Computed values

Task: estimate the rev-vdW-DF2//r2SCAN+rVV10 result for the removal of one surface atom as SiI4(g) on Si(110), with one H on each top Si atom, after replacing 9.6 H per nm² by I (1.25 nm² cell) (remark: not checked against measurements; a rebuilt layer, which a real surface needn't reach; an upper bound).
Answer: removal energy (at the easiest site found, with any ligands taken from the surface) 2.79 eV

Q: What does rev-vdW-DF2//r2SCAN+rVV10 give for the removal of one surface atom as SiCl4(g) on 4H-SiC(0001), with one H on each top Si atom, after replacing 6.1 H per nm² by Cl (0.98 nm² cell) (remark: not checked against measurements; an upper bound; on the hexagonally stacked one of this polytype's two terraces)?
A: The removal energy (at the easiest site found, with any ligands taken from the surface) is 9.00 eV.

Q: What does HSE06//r2SCAN+rVV10 give for the removal of one surface atom as GeCl(g) on Ge(111), with one Cl on each top Ge atom (1.25 nm² cell) (remark: not checked against measurements; an upper bound)?
A: The removal energy (at the easiest site found, with any ligands taken from the surface) is 4.50 eV.

Task: estimate the HSE06//r2SCAN+rVV10 result for the removal of one surface atom as PI3(g) on initially bare InP(110), after adsorbing 12.2 I per nm² (1.47 nm² cell) (remark: not checked against measurements; a lower structure may exist; a rebuilt layer, which a real surface needn't reach; an upper bound).
Answer: removal energy (at the easiest site found, with any ligands taken from the surface) 0.45 eV

Task: estimate the r2SCAN+rVV10 result for the removal of one surface atom as ZrBr4(g) on structurally rearranged, initially clean (001) face of monoclinic ZrO$_{2}$ that has adsorbed 11.2 HBr molecules per square nanometer (1.07 nm² cell) (remark: not checked against measurements; a rebuilt layer, which a real surface needn't reach; an upper bound).
Answer: removal energy (at the easiest site found, with any ligands taken from the surface) 1.60 eV

Q: What does HSE06//r2SCAN+rVV10 give for the removal of one surface atom as YBr3(g) on otherwise bare Y$_{2}$O$_{3}$(111) slab in the bixbyite structure carrying 4.6 adsorbed HBr per nm² (1.94 nm² cell) (remark: not checked against measurements; a rebuilt layer, which a real surface needn't reach; an upper bound)?
A: The removal energy (at the easiest site found, with any ligands taken from the surface) is 5.35 eV.

Task: estimate the rev-vdW-DF2//r2SCAN+rVV10 result for the removal of one surface atom as Rh(g) on Rh(111) slab, initially bare, with S surface coverage of 12.1 atoms per square nanometre (0.75 nm² cell) (remark: not checked against measurements; a rebuilt layer, which a real surface needn't reach; an upper bound; r2SCAN+rVV10's magnetism here may be an artefact).
Answer: removal energy (at the easiest site found, with any ligands taken from the surface) 6.71 eV

Task: estimate the RPBE//r2SCAN+rVV10 result for the removal of one surface atom as RuBr4(g) on initially bare Ru(10-10), after adsorbing 13.1 Br per nm² (0.92 nm² cell) (remark: not checked against measurements; a rebuilt layer, which a real surface needn't reach; an upper bound; its electronic state is in doubt; r2SCAN+rVV10's magnetism here may be an artefact).
Answer: removal energy (at the easiest site found, with any ligands taken from the surface) -1.04 eV

Q: What does HSE06//r2SCAN+rVV10 give for the removal of one surface atom as H2O(g) on SrO-terminated tetragonal SrTiO$_{3}$ (001), originally clean, after adsorbing 5.0 HBr per square nanometre (1.21 nm² cell) (remark: not checked against measurements; a rebuilt layer, which a real surface needn't reach; an upper bound)?
A: The removal energy (at the easiest site found, with any ligands taken from the surface) is 1.64 eV.

Q: What does r2SCAN+rVV10 give for the removal of one surface atom as AlBr3(g) on bromine-modified amorphous Al$_{2}$O$_{3}$ (bare starting surface, 2.7 substitutions/nm², each replacing one O with 2 Br) (1.11 nm² cell) (remark: not checked against measurements; a rebuilt layer, which a real surface needn't reach; an upper bound; one patch of a glass that a learned potential made)?
A: The removal energy (at the easiest site found, with any ligands taken from the surface) is 4.38 eV.

Task: estimate the RPBE//r2SCAN+rVV10 result for the removal of one surface atom as SiBr4(g) on rearranged clean β-Si$_{3}$N$_{4}$(0001) following N → 3 Br substitution at 2.0 sites/nm² (1.50 nm² cell) (remark: not checked against measurements; a rebuilt layer, which a real surface needn't reach; an upper bound).
Answer: removal energy (at the easiest site found, with any ligands taken from the surface) 6.88 eV

Q: What does HSE06//r2SCAN+rVV10 give for the removal of one surface atom as GaCl3(g) on GaN(0001), with OH on three in four of the top Ga atoms and H2O on the rest, after adsorbing 7.6 HCl per nm² (1.05 nm² cell) (remark: not checked against measurements; a rebuilt layer, which a real surface needn't reach; an upper bound; the polar slab has an unscreened field; the starting surface has a lower form)?
A: The removal energy (at the easiest site found, with any ligands taken from the surface) is 2.50 eV.

Task: estimate the rev-vdW-DF2//r2SCAN+rVV10 result for the removal of one surface atom as Ti(g) on rearranged form of bare C54-TiSi$_{2}$(001), after adsorbing 0.6 O per nm² (1.57 nm² cell) (remark: not checked against measurements; a rebuilt layer, which a real surface needn't reach; an upper bound).
Answer: removal energy (at the easiest site found, with any ligands taken from the surface) 7.51 eV

Q: What does r2SCAN+rVV10 give for the removal of one surface atom as H2O(g) on initially bare wurtzite ZnO(10-10), after adsorbing 6.0 H per nm² (1.34 nm² cell) (remark: not checked against measurements; an upper bound)?
A: The removal energy (at the easiest site found, with any ligands taken from the surface) is 1.72 eV.

Q: What does RPBE//r2SCAN+rVV10 give for the removal of one surface atom as NiO(g) on surface formed by adsorbing 3.5 O per nm² on clean NiSi(010) (Miller indices in the Pnma cell whose shortest axis is b) (1.13 nm² cell) (remark: not checked against measurements; a rebuilt layer, which a real surface needn't reach; an upper bound; the starting surface has a lower form)?
A: The removal energy (at the easiest site found, with any ligands taken from the surface) is 6.96 eV.

Q: What does rev-vdW-DF2//r2SCAN+rVV10 give for the removal of one surface atom as AuO(g) on Au(111) slab, initially bare, with O surface coverage of 3.4 atoms per square nanometre (0.87 nm² cell) (remark: not checked against measurements; a rebuilt layer, which a real surface needn't reach; an upper bound)?
A: The removal energy (at the easiest site found, with any ligands taken from the surface) is 4.19 eV.